DFT results

interstitial C near the interface of SiO2 on the polar faces of 4H-SiC (model 3), 0.6 Å into the amorphous SiO2 from interface 2, the C face, (000-1), of 4H-SiC against SiO2, bonded to 1 C + 1 O at charge +2, bonded to 1 C + 1 H + 2 Si at charge -2 | TASK (remark: one site in one model; one charge is only metastable; includes a wider rearrangement of the stack; the defect moves or rebonds away from this site; the same calculation in HSE06 missed its lab check) | transition level above valence band of 4H-SiC (-1/-2): 3.47 eV